First-principles data

| Formula | Case | Theory | Remark | Result |
|---|---|---|---|---|
| bare W(110) | ordered monolayer of the amine C8H19N (R-NH2 → RNH2*, R = octyl) | optB88-vdW on rev-vdW-DF2 geometries | this kind of calculation missed its lab check | SAM packing density with the lowest energy per adsorbate (3.54 vs 4.04 vs 4.72) 3.54 molecules/nm² |
| clean monoclinic HfO$_2$($\bar{1}$11) | ordered monolayer of the carboxylic acid C9H18O2 (R-COOH → RCOO* + H*, R = octyl, H* on a surface anion) | BEEF-vdW on rev-vdW-DF2 geometries | this kind of calculation missed its lab check | energetically most favourable coverage on a per-molecule basis, of 2.29 and 4.58 2.29 molecules/nm² |
| pristine Cu(111) | ordered monolayer of the alcohol C12H26O (R-OH → RO* + ½ H2, R = dodecyl) | BEEF-vdW on rev-vdW-DF2 geometries | this kind of calculation missed its lab check | SAM packing density with the lowest energy per adsorbate (3.64 vs 4.55 vs 5.21) 3.64 molecules/nm² |
| H-terminated Si(111) (one H per surface Si atom) | ordered monolayer of the alkene C4H8 (Si-H* + R-CH=CH2 → Si-CH2CH2R*, R = ethyl) | r2SCAN+rVV10 on rev-vdW-DF2 geometries | this kind of calculation missed its lab check | SAM packing density with the lowest energy per adsorbate (3.13 vs 3.91 vs 5.21) 3.91 molecules/nm² |